Q: What does r²SCAN give for the manganese 2p core state in MnPO4 in Pnma, orthorhombic (reference: ferromagnetic MnP, in space group 62)?
A: The binding energy from the valence band top is 639.50 eV, the binding energy shift is 0.80 eV and the screening part of the shift is 1.12 eV.

Q: What does r²SCAN give for BaSr2Au in R3m?
A: The quadrupole coupling size (Au) is 11.2 MHz and the highest NQR line (Au) is 5.62 MHz.

Task: estimate the r²SCAN with spin–orbit coupling result for LaFeBC in P4/nmm.
Answer: magnetic anisotropy constant 0.10 MJ/m³ and magnetic anisotropy energy 0.037 meV per magnetic atom

Q: What does HSE06 with spin–orbit coupling give for n-type conduction in Ge5As2Te8 in P-3m1, trigonal?
A: The Seebeck coefficient at 600 K (doping 1e+18 per cm³) is 118 μV/K and the Seebeck coefficient at 600 K (doping 1e+19 per cm³) is -75 μV/K.

Q: What does r²SCAN give for B2 CoSc?
A: The mean spins by Hirshfeld partitioning (Co) is 1.06 μB.

Q: What does r²SCAN give for Al4GaFe7 in P-3m1, trigonal?
A: The resistivity times mean free path along worst axis is 15.8 ×10⁻¹⁶ Ω m² and the spin polarisation of current is 84 %.

Q: What does r²SCAN shifted to the HSE06 gap give for CoCa3N3 in Cmcm, orthorhombic?
A: The onset of direct absorption at 10 per μm is 2.05 eV.

Q: What does r²SCAN+rVV10 with HSE06 band edges give for a trigonal AgScSe2(10-14)/orthorhombic Cd2GeAs4(001) heterostructure?
A: The valence offset (film less substrate) is -0.06 eV and the conduction offset (film less substrate) is 0.56 eV.

Q: What does r²SCAN with HSE06 band edges give for Pr on Ba's site in BaSi(PO4)2 in C2/m?
A: The zero phonon line (hole capture at charge 0) is 5.48 eV, the relaxation energy (hole capture at charge 0) is 0.84 eV, the mean phonon energy (hole capture at charge 0) is 79 meV, the lower bound on the Huang Rhys factor (hole capture at charge 0) is 10.7, the classical barrier to nonradiative capture (hole capture at charge 0) is 6.40 eV and the emission peak if radiative (hole capture at charge 0) is 4.64 eV.

Task: estimate the r²SCAN result for BaSiO3 in P212121 (at 300 K).
Answer: lattice thermal conductivity (a) 2.8 W/(m K), lattice thermal conductivity (b) 0.91 W/(m K) and lattice thermal conductivity (c) 0.92 W/(m K)

Q: What does r²SCAN+rVV10 give for the 197Au nuclear gamma resonance (NGR) spectrum of AuCsO in I4/mmm, tetragonal?
A: The quadrupole splitting (Au) is -4.85 mm/s, the field gradient Vzz (Au) is -45.5 ×10²¹ V/m² and the field gradient's asymmetry (Au) is 0.16.

Q: What does r²SCAN give for Ni7YO12 in Im-3, cubic?
A: The spin wave stiffness is 391 meV Å² and the exchange stiffness is 5.9 pJ/m.